{"formula": "amorphous HfO2 surface with an OH density of 6.7 nm⁻²", "case": "reaction [C4H9S]* + Y(MeCp)3 → MeCp* + [C4H9S]Y(MeCp)2 (Y(MeCp)3 = tris(methylcyclopentadienyl)yttrium) at a full inhibitor layer of butanethiol (bound by BuSH + OH* → C4H9S* + H2O; 3.3 per nm²), less one molecule per cell,, supercell area of 1.19 nm²", "xc": "ωB97M-V//r2SCAN+rVV10", "remark": "not checked against measurements; from a constrained structure, not a true saddle; one patch of a glass that a learned potential made; the constraint may raise the top; the products lie above the transition state", "energy of the transition state with respect to the separated reactants [eV]": 0.73}